Computed values

Calculations on a two-dimensional structure of As₆SSe₄Te₄ with GGA-PBEsol yield a hole effective mass m_h* harmonically averaged over directions of 0.415 m₀. Calculations on SnZnO₂ (space group P4mm, #99) with PBE+D3 yield a hole effective mass m_h* harmonically averaged over directions of 1.061 m₀. Calculations on strontium bismuth tantalate (space group I4/mmm, #139) (at 4 GPa) with GGA-PBEsol yield a hole effective mass m_h* harmonically averaged over directions of 1.446 m₀. Calculations on La2YAl3O9 (space group Cmmm) (+2.4% biaxial strain in the (001) plane, other dimensions held) with GGA-PBEsol yield a hole effective mass m_h* harmonically averaged over directions of 0.852 m₀, a strain-induced change in total energy of 16.90 meV atom⁻¹ and an average of the two in-plane principal stresses (tension taken as positive) of 10.56 GPa. With GGA-PBEsol, we obtain for ZrTiO4 (space group Pc) (remark: doubtful) a hole effective mass m_h* harmonically averaged over directions of 2.726 m₀. With PBEsol+D3(BJ), we obtain for periclase (magnesium oxide) a hole effective mass m_h* harmonically averaged over directions of 0.848 m₀. Calculations on Mg₂SSe (space group P4/mmm, #123) (-1.5% uniaxial strain along [110]) with GGA-PBE yield a hole effective mass m_h* harmonically averaged over directions of 0.404 m₀, a strain-induced change in total energy of 1.744 meV atom⁻¹ and a uniaxial normal stress (compression negative) of -1.848 GPa. Calculations on zirconia (space group Pbcn, #60) with GGA-PBEsol (remark: doubtful: it relaxed to a cell whose proportions differ from the given one's by over 8%) yield a hole effective mass m_h* harmonically averaged over directions of 1.484 m₀. Calculations on Ruddlesden-Popper Sr2TiO4 (space group I4/mmm) (at 6 GPa) with WC yield a hole effective mass m_h* harmonically averaged over directions of 1.384 m₀. With GGA-PBEsol, we obtain for Cs2NaBiBr6 (space group Fm-3m) a hole effective mass m_h* harmonically averaged over directions of 1.854 m₀. Calculations on HfWO₅ (space group Pmn2₁, #31) (-1% uniaxial strain along [001]) with GGA-PBE (remark: doubtful) yield a hole effective mass m_h* harmonically averaged over directions of 4.005 m₀. With PW91, we obtain for lithium gallate (space group P4/mmm, #123) (-0.8% uniaxial strain along [001]) a hole effective mass m_h* harmonically averaged over directions of 1.172 m₀. With GGA-PBEsol, we obtain for Al₅P₃As₂ (space group R3m, #160) (+3% biaxial strain in the (0001) plane) a hole effective mass m_h* harmonically averaged over directions of 0.288 m₀, a strain-induced change in total energy of 19.81 meV atom⁻¹ and an average of the two in-plane principal stresses (tension taken as positive) of 4.791 GPa. Calculations on Cd₂ZnS₂Se (space group P3m1, #156) with LDA yield a hole effective mass m_h* harmonically averaged over directions of 0.238 m₀. With GFN1-xTB (tight binding), we obtain for WSSe (space group Cm) (+1.6% biaxial strain in the (100) plane) a hole effective mass m_h* harmonically averaged over directions of 0.675 m₀, a strain-induced change in total energy of 6.104 meV atom⁻¹ and an average of the two in-plane principal stresses (tension taken as positive) of 3.322 GPa. With GGA-PBE, we obtain for Sc2In3AlN6 (space group Cm) a hole effective mass m_h* harmonically averaged over directions of 0.478 m₀.